DFT results

PBEsol+DMFT at 600 K with a fixed double counting, paramagnetic run on alpha″-Fe8N, double counting: fixed, kelvin: 600 finished: charge gap of the paramagnetic DMFT solution = 0.0 eV, maximum persistent local magnetic moment along one axis in the paramagnetic state (DMFT) = 2.5 μB, maximum DMFT instantaneous local moment √⟨m_z²⟩ = 2.74 μB
hybrid DFT (HSE06) run on CsCu3O2 (space group P-3m1) finished: formation energy per atom = -0.79 eV atom⁻¹
rev-vdW-DF2 run on AsBrGa2Se (space group Pmn21) finished: net magnetic moment μ = 0.00 Bohr magnetons per atom
r2SCAN, of the electrons alone, at long wavelengths run on H3LiMg (space group R3) finished: refractive index = 1.904, birefringence = 0.008
DFT (PBEsol) run on cubic H2Tb finished: αK_T (PBEsol, 300 K) = 1.64 MPa/K, magnitude of the average linear CTE at 300 K from PBEsol = 6.7 ppm/°C
r2SCAN+rVV10 run on Ag2SbTe4Tl3 (space group C2/m) finished: static k value = 62.9
RPBE against the same mixture run on BiPd2Y (space group Fm-3m), compare: mixture finished: RPBE formation energy with respect to the mixture of competing phases = 69 meV atom⁻¹
r2SCAN+rVV10 run on Al2Be3F14Na2 (space group P1) (remark: without LO-TO splitting) finished: highest phonon wavenumber at q = 0 (without LO–TO splitting) = 996 cm⁻¹
r2SCAN+rVV10 run on Au4La (space group I4/mmm) finished: density = 14.42 g/cm^3, atomisation energy per atom = 4.50 eV atom⁻¹, N(EF) = 0.304 per eV per atom
r2SCAN+rVV10 run on Cl6LiTl2Y (space group R-3) finished: density = 4.56 g/cm^3, decomposition energy (negative if stable) = 19 meV atom⁻¹, atomisation energy per atom = 3.87 eV atom⁻¹ [experimental value: Cl6LiTl2Y (phase not stated): density = 4.58 g/cm³ (single crystal, 1% Ce-doped)]
Boltzmann equation in r2SCAN run on Ga2N4TiZn (space group Pc) finished: coherence fraction κC/(κP + κC) at 300 K from r2SCAN BTE calculations = 0.0 %, average κL at 300 K (BTE, r2SCAN) = 53.96 W/m·K, κL,max/κL,min at 300 K (r2SCAN, BTE) = 1.10, minimum over directions of the r2SCAN lattice thermal conductivity (LTC) at 300 K = 51.70 W/m·K, mean fractional phonon linewidth at T = 300 K from r²SCAN Boltzmann transport calculations = 0.6 %
DFT (r2SCAN) run on BO3Rh (space group P63/m) finished: density = 5.23 g/cm^3, decomposition energy (negative if stable) = 170 meV atom⁻¹, atomisation energy per atom = 5.62 eV atom⁻¹